Computed values

* an O vacancy with added 2 H near the interface of orthorhombic HfO2(100) on amorphous SiO2, 0.7 Å into the orthorhombic HfO2 from interface 1: TASK (remark: one site in one model; a metastable level in HSE06; the passivant doesn't stay bonded at the defect; its depth differs with its charge; the same calculation in HSE06 missed its lab check) transition level above valence band of orthorhombic HfO2 (+4/+3) 3.14 eV, transition level above valence band of orthorhombic HfO2 (+3/+2) 0.52 eV
* O vacancy close to the o-HfO2(100)/a-Al2O3 heterointerface, site in the amorphous Al2O3 film, 5.1 Å off interface 2, CN = 3 (Al): r²SCAN (remark: one site in one model; a metastable level in HSE06; the same calculation in HSE06 missed its lab check) transition level above valence band of orthorhombic HfO2 (+1/0) 2.53 eV